Simulation summary

We ran HSE06+D3(BJ) on a nanosheet of Sn$_4$PtS$_9$Se in No. 8 (2 layers) and found that its calculated smallest direct gap is 2.341 eV.